According to r2SCAN+rVV10, the Sr-terminated SrHfO3 (010)–Pd (001) interface has an interlayer distance at the interface of 2.31 Å.
According to r2SCAN+rVV10, the Mg-terminated KMgF3 (001)–Ru (0001) interface has an interlayer distance at the interface of 2.50 Å.
According to r2SCAN+rVV10, Pd(111) on BeAl2O4(100) (olivine structure) has an interlayer distance at the interface of 1.97 Å.
At the r2SCAN+rVV10 level, the Ca-terminated CaSnO3 (010)–Cr (110) interface shows an interlayer distance at the interface of 1.33 Å.
According to r2SCAN+rVV10, the CaWO4 (001)–W (110) interface has an interlayer distance at the interface of 1.68 Å.
According to r2SCAN+rVV10, the baddeleyite-type ZrO2 (−111)–Cu (111) interface has an interlayer distance at the interface of 1.72 Å.
According to r2SCAN+rVV10, Au(111) on BaWO4(001) (scheelite structure) has an interlayer distance at the interface of 2.65 Å.
According to r2SCAN+rVV10, the CaO (001)–Pt (111) interface has an interlayer distance at the interface of 2.52 Å.
At the r2SCAN+rVV10 level, the rutile-type GeO2 (110)–Cu (001) interface shows an interlayer distance at the interface of 1.67 Å.
According to r2SCAN+rVV10, the baddeleyite-type ZrO2 (−111)–CuZn (110) interface has an interlayer distance at the interface of 1.69 Å.
According to r2SCAN+rVV10, Ir(111) on Sr-ended SrSnO3(010) (orthorhombic perovskite structure) has an interlayer distance at the interface of 2.47 Å.
According to r2SCAN+rVV10, the La2SiO5 (−101)–Pd (111) interface has an interlayer distance at the interface of 1.97 Å.